Within DFT-HSE06, an As-on-Ge substitution in trigonal Y3Al4Ge2 (No. 157) (1 in 6) is found to have an electronic DOS in a window of about ±0.4 eV centered on the Fermi energy of 0.332 states/eV per atom.
An In-on-Ga substitution (9-fold site) in tetragonal CaNiGa6 (No. 123) (1 in 24) was studied in DFT-PBEsol, where its electronic DOS in a window of about ±0.4 eV centered on the Fermi energy equals 0.281 states/eV per atom.
A neutral F vacancy in FeZrF6 (Fm-3m) (32-atom cell) was studied in DFT-r2SCAN (remark: doubtful: the run may have ended in a false, metastable or unconverged electronic or spin state), where its electronic DOS in a window of about ±0.4 eV centered on the Fermi energy equals 0.181 states/eV per atom and its DOS spin polarization near EF equals -99.97 %.
tetragonal HfZr4CN4 (No. 107) was studied in DFT-r2SCAN (remark: doubtful), where its electronic DOS in a window of about ±0.4 eV centered on the Fermi energy equals 0.273 states/eV per atom.
A neutral Rh vacancy in tetragonal FeRh2S4 (No. 141) (28-atom cell) was studied in mBEEF, where its electronic DOS in a window of about ±0.4 eV centered on the Fermi energy equals 0.582 states/eV per atom.
A Re-on-Mo substitution in tetragonal MoCoNi2Si5 (No. 119) (1 in 5) was studied in DFT-PBEsol, where its electronic DOS in a window of about ±0.4 eV centered on the Fermi energy equals 0.467 states/eV per atom.
A neutral Ta vacancy in tetragonal Ca2TaPt3Si4 (No. 115) (40-atom cell) was studied in DFT-r2SCAN, where its electronic DOS in a window of about ±0.4 eV centered on the Fermi energy equals 0.408 states/eV per atom.
Sb substituting for W (site 1 of 3) in W3VS7Te (P3m1) (1 in 12) was studied in r2SCAN+D3(BJ), where its electronic DOS in a window of about ±0.4 eV centered on the Fermi energy equals 0.181 states/eV per atom, its DOS spin polarization near EF equals -15.86 %, its net magnetic moment of the simulation cell (spin only) equals 4.469 μ_B and its max. atomic spin moment ms equals 1.041 μ_B.
Within DFT (LDA), a neutral B interstitial in MoCuAl10 (P-1) (36-atom cell) is found to have an electronic DOS in a window of about ±0.4 eV centered on the Fermi energy of 0.445 states/eV per atom.
monoclinic LaPdBi2 (No. 12) was studied in WC, where its electronic DOS in a window of about ±0.4 eV centered on the Fermi energy equals 0.556 states/eV per atom.
Within DFT-r2SCAN, a Si-on-vanadium substitution in A15 V3Pd (1 in 24) is found to have an electronic DOS in a window of about ±0.4 eV centered on the Fermi energy of 1.154 states/eV per atom.
orthorhombic Ta5VFeIr (No. 25) was studied in DFT-r2SCAN, where its electronic DOS in a window of about ±0.4 eV centered on the Fermi energy equals 0.618 states/eV per atom, its isotropic shear modulus μ (Hill approximation) equals 117.0 GPa, its VRH Young's modulus equals 302.1 GPa, its mixing enthalpy with respect to Pm-3 V6FeIr and Pm-3 Ta6FeIr equals 29.00 meV per atom, its polycrystalline Poisson's ratio ν (Hill average) equals 0.291 and its longitudinal sound speed in the polycrystalline material equals 5.045 km/s.
Within HISS, a neutral Zn vacancy (site 1 of 3) in monoclinic SrAg6Zn6 (No. 12) (26-atom cell) is found to have an electronic DOS in a window of about ±0.4 eV centered on the Fermi energy of 0.287 states/eV per atom.
An Ag-on-Si substitution in cubic nickel disilicide (NiSi2) (No. 225) (1 in 16) was studied in GAM, where its electronic DOS in a window of about ±0.4 eV centered on the Fermi energy equals 0.233 states/eV per atom.
Within DFT-r2SCAN, a neutral Ga-on-Sc antisite in CaScCu2Ga2 (P-3m1) (36-atom cell) is found to have an electronic DOS in a window of about ±0.4 eV centered on the Fermi energy of 0.406 states/eV per atom.
Within HSE06+D3(BJ), a neutral Te vacancy (site 3 of 3) in monoclinic Hf3S2SeTe3 (No. 8) (27-atom cell) is found to have an electronic DOS in a window of about ±0.4 eV centered on the Fermi energy of 0.291 states/eV per atom.
Hf2MnRh (P4/mmm) was studied in r2SCAN+rVV10, where its electronic DOS in a window of about ±0.4 eV centered on the Fermi energy equals 0.340 states/eV per atom.
A Co-on-Ir substitution in cubic TiIrCuAl (No. 216) (1 in 8) was studied in DFT-r2SCAN, where its electronic DOS in a window of about ±0.4 eV centered on the Fermi energy equals 0.630 states/eV per atom.
orthorhombic YbPd4Pt (No. 65) was studied in DFT-PBEsol (remark: doubtful: two programs disagree under PBEsol), where its electronic DOS in a window of about ±0.4 eV centered on the Fermi energy equals 0.773 states/eV per atom.
Neutral antisite Pt on the Al sublattice in trigonal HfPtAl (No. 157) (27-atom cell) was studied in DFT-HSE06, where its electronic DOS in a window of about ±0.4 eV centered on the Fermi energy equals 0.372 states/eV per atom.
Ba2Au4Ga3Sn (C222) was studied in HISS, where its electronic DOS in a window of about ±0.4 eV centered on the Fermi energy equals 0.379 states/eV per atom.
Within DFT-HSE06, a Se-on-P substitution in monoclinic Ba2ScP2 (No. 15) (1 in 12) is found to have an electronic DOS in a window of about ±0.4 eV centered on the Fermi energy of 0.548 states/eV per atom.
trigonal CuGaGe3 (No. 152) was studied in DFT-HSE06, where its electronic DOS in a window of about ±0.4 eV centered on the Fermi energy equals 0.335 states/eV per atom.
Within DFT-r2SCAN, Ge substituting for Si (5-fold site) in Ca2Pd4SnSi3 (P-4m2) (1 in 12) is found to have an electronic DOS in a window of about ±0.4 eV centered on the Fermi energy of 0.442 states/eV per atom.
Within DFT-PBEsol, tetragonal CaCo4P2 (No. 136) is found to have an electronic DOS in a window of about ±0.4 eV centered on the Fermi energy of 0.957 states/eV per atom.
Within HSEsol, neutral He at an interstitial site in cubic Ti6InBi (No. 200) (32-atom cell) is found to have an electronic DOS in a window of about ±0.4 eV centered on the Fermi energy of 1.089 states/eV per atom.
orthorhombic ZrCo3Ni3Si6 (No. 35) was studied in DFT-PBEsol, where its electronic DOS in a window of about ±0.4 eV centered on the Fermi energy equals 0.671 states/eV per atom, its DOS spin polarization near EF equals 1.24 %, its max. atomic spin moment ms equals 0.111 μ_B and its mixing enthalpy with respect to P6/mmm ZrCo6Si6 and P6/mmm ZrNi6Si6 equals 8.348 meV per atom.
A neutral La-on-Ba antisite in Ba3MgLa3Se8 (R-3m) (30-atom cell) was studied in AM05, where its electronic DOS in a window of about ±0.4 eV centered on the Fermi energy equals 0.275 states/eV per atom.
Within r2SCAN+rVV10, a neutral Zr vacancy (17-fold site) in trigonal Zr5Sb3S (No. 162) (54-atom cell) is found to have an electronic DOS in a window of about ±0.4 eV centered on the Fermi energy of 0.530 states/eV per atom.
orthorhombic InNiO3 (No. 62) was studied in DFT-PBEsol (remark: doubtful: two programs disagree under PBEsol), where its electronic DOS in a window of about ±0.4 eV centered on the Fermi energy equals 0.325 states/eV per atom.
Within DFT-r2SCAN, an Ir-on-Co substitution (site 1 of 2) in C14 NbCo2 (1 in 24) is found to have an electronic DOS in a window of about ±0.4 eV centered on the Fermi energy of 1.148 states/eV per atom, a DOS spin polarization near EF of -18.10 %, a net magnetic moment of the simulation cell (spin only) of 43.94 μ_B and a max. atomic spin moment ms of 1.834 μ_B.
Y2Ga3Al3 (R-3m) was studied in DFT-PBEsol, where its electronic DOS in a window of about ±0.4 eV centered on the Fermi energy equals 0.359 states/eV per atom, its isotropic shear modulus μ (Hill approximation) equals 43.41 GPa, its VRH Young's modulus equals 109.1 GPa, its elastic constant C11 equals 114.6 GPa, its elastic constant C12 equals 50.06 GPa and its elastic constant C13 equals 51.07 GPa.